Calculated properties

With Boltzmann equation in r2SCAN, we obtain for pyrite-type GeN2 a share of the lattice thermal conductivity that is tunnelling between modes at 300 K by the Boltzmann equation in r2SCAN of 0.36 %, a ratio of the best direction's lattice thermal conductivity to the worst's at 300 K by the Boltzmann equation in r2SCAN of 1.00, a lattice thermal conductivity in r2SCAN at 300 K in the worst direction of 77.0 W/(m K), a mean width of the phonons, as a share of their frequency, at 300 K by the Boltzmann equation in r2SCAN of 0.49 % and a mean lattice thermal conductivity at 300 K by the Boltzmann equation in r2SCAN of 77.26 W/(m K).